Simulation summary

1. Ti2LaBaO6 in P4/mmm: DFT-PBEsol ΔEf -3.35 eV per atom
2. Ni5Te8 in C2/m: DFT (r2SCAN) (remark: doubtful: it includes the strain energy of another functional's geometry) ΔEf -0.21 eV per atom
3. Al3Zn3Ta2 in Pmmm: AM05 (remark: doubtful: it includes the strain energy of another functional's geometry) ΔEf -0.24 eV per atom
4. gallium(III) telluride in I41md: DFT-PBEsol ΔEf -0.24 eV per atom; vs experiment: Ga2Te3 (F-43m): formation enthalpy = -193 kJ/mol (298 K, calorimetry)
5. KCoBa2N in P4/mmm: hybrid DFT (HSE06) ΔEf 0.39 eV per atom
6. Zn2Ag3Cu3Ba8 in P1: DFT (LDA) (remark: doubtful: it includes the strain energy of another functional's geometry) ΔEf 0.02 eV per atom
7. ordered Cs0.75Na0.25Se in Immm: hybrid DFT (HSE06) ΔEf -1.01 eV per atom
8. Mg2Pb5Se2Te5 in R3m: DFT-PBEsol ΔEf -0.54 eV per atom
9. Al7Cu6Ni in P2/m: MACE-MPA-0 (machine-learned potential) (remark: doubtful: it relaxed to a cell whose proportions differ from the given one's by over 8%) ΔEf -0.24 eV per atom
10. La4SbP2Se in P2/m: DFT (LDA) (remark: doubtful: it includes the strain energy of another functional's geometry) ΔEf -1.63 eV per atom
11. RhMn in Pm-3m: DFT-PBEsol ΔEf -0.07 eV per atom
12. Sr2SnBi2 in Immm: BLYP (remark: doubtful: it includes the strain energy of another functional's geometry) ΔEf -0.68 eV per atom